Computed values

| Compound | System | Method | Remark | Marcus barrier for valence-band hole capture by the -1 charge state [eV] |
|---|---|---|---|---|
| α-germanium | vacancy-H pair (Vac(Ge)–H(i)), spin magnetic moments of 1 and 0 μB in charge states 0 and -1, respectively | HISS | the spin is unsure; a lower electronic state was found; such barriers missed their lab check, and real ones can be far lower | 0.04 |